Computed values

Compound  Method  Remark  Migration barrier of the Ru vacancy (along [1-100]) [eV]  Migration barrier of the Ru vacancy (along [11-2-3]) [eV]  Migration barrier of the Ru self-interstitial (along [1-100]) [eV]  Migration barrier of the Ru self-interstitial (along [11-2-3]) [eV]
self-diffusion along a symmetrical (11-22)[1-100] tilt grain boundary in hexagonal close-packed ruthenium  RPBE  the same calculation in r2SCAN missed its lab check  1.71  0.99  1.73  0.34